| Compound | Space group | Functional | Density of states within about 0.4 eV of the Fermi level [states/eV per atom] |
|---|---|---|---|
| TiNbCN | I-4m2 | r²SCAN | 0.334 |